First-principles data

ordered Ga0.5Al0.5N(11-20) surface [#156], 4.8 Å thick film | HSE06@PBE | electron affinity: 3.6 eV
ω-Ti | PBEsol | density of states within about 0.4 eV of the Fermi level: 1.123 states/eV per atom
karelianite (V2O3), Vac_O[0], supercell size: 40 atoms, chemical potential limit: V-rich | r2SCAN (remark: doubtful: it includes the strain energy of another functional's geometry) | formation energy: 1.1 eV
MgCdZn2S4 [#160], In_Zn (site 1 of 2), substitution level 1/8 | PET-OMat-S (machine-learned potential) | substitution energy: 1.0 eV
ordered Mg0.5Zn0.5Se, (11-20) slab, thickness ≈ 8 Å, indexed as {110} in the underlying cubic cell, Te substituted for the outermost Se | HSE06 | ionization energy: 6.4 eV
Al6As4BiSb [#21] | PBEsol | formation energy: -0.3 eV per atom
ordered SnS1.5Se0.5 [#44], Te_Se, substitution level 1/4 | PBE | lattice constant a: 7.539 Å | lattice constant b: 7.690 Å | lattice constant c: 10.69 Å | mean distance from the doped site to its 3 nearest neighbours: 2.907 Å | change in volume per atom: 1.780 %
YSc4N5(100) surface [#12], 13.9 Å thick film | PBEsol | mean distance to the nearest neighbour: 2.143 Å | distance between the film's outermost nuclei: 12.50 Å | shortest distance between two atoms: 2.007 Å